When gaseous Ga(SH)3⁺ (doublet, cation of: tris(sulfanyl)gallium) is calculated with ωB97X-D3(BJ), the min. Ga-S distance (centre to ligand) is 2.121 Å, the longest Ga–S distance from the central atom to a ligand is 2.247 Å, the smallest angle subtended at gallium by two bonded sulfur atoms is 81 deg and the largest sulfur–gallium–sulfur bond angle is 142 deg.